DFT results

LaTe2 (Pa-3) by SevenNet-0 (machine-learned potential) (remark: doubtful: it includes the strain energy of another functional's geometry) => heat of formation -1.24 eV per atom